Computed values

Ba2TiSnO6 [P4/mmm] was studied in HSE06, where its calculated bandgap energy equals 3.0 eV.
KTaF6 [P4_2/mcm] was studied in PBEsol, where its calculated bandgap energy equals 6.4 eV.